Simulation summary

We ran r2SCAN+rVV10 on a single Sb adatom on bare cubic TaN(100), distorted (remark: this method missed its lab check on barriers; the program warned about an electronic state; the slab's magnetism may be an artefact; a soft, vacancy-free slab, unlike the real crystal) and found that its adatom migration barrier for hopping in the second most favorable direction is 0.556 eV.
When a single Co adatom on W-substituted Cu(100) (W in 1/4 of the top layer) is calculated with r2SCAN+rVV10 (remark: not checked against measurements; the adatom is metastable, as it's lower once it enters or rearranges the surface; the adatom is partly embedded, or the surface buckles under it; probably depends on the cell's size; the added element's arrangement is assumed), the adatom migration barrier for hopping in the second most favorable direction is 0.710 eV.